With DFT (LDA), we obtain for Nb2HfN3 in P-3m1 a cell volume per atom of 11 Å³ per atom.

Calculations on WTaC in P3m1 with SevenNet-l3i5 (machine-learned potential) yield a cell volume per atom of 14 Å³ per atom.